Simulation summary

With r2SCAN+rVV10 with HSE06 band edges, we obtain for a zinc antisite on the tellurium site (Zn_Te) in tetragonal ordered Mg0.5Zn0.5Te (space group P-4m2) a transition level above valence band (+2/+1) of 0.90 eV, a transition level below conduction band (+2/+1) of 1.64 eV, a transition level above valence band (+1/0) of 1.23 eV, a transition level below conduction band (+1/0) of 1.31 eV, a transition level above valence band (0/-1) of 1.79 eV and a transition level below conduction band (0/-1) of 0.75 eV. With HSE, we obtain for F on O's site in Sr2AlNbO6 (space group Fm-3m) (remark: further charges may be stable) a transition level above valence band (+1/0) of 3.96 eV and a transition level below conduction band (+1/0) of 0.56 eV. With r²SCAN, we obtain for a disordered solid solution of Mg0.5Zn0.5SiP2 (space group I-42d) a volume of 19.9 Å³ per atom. With HSE, we obtain for the (201) surface plane of monoclinic Mg2 O8 Te3 (space group C2/c) (outermost layer Te (out of MgTe), subsurface O, O, O, O, Mg (out of MgTe), Te, MgTe, O, O, O, O, O, O, O, O, MgTe and Te, from the bulk band edges) an electron affinity of 2.12 eV.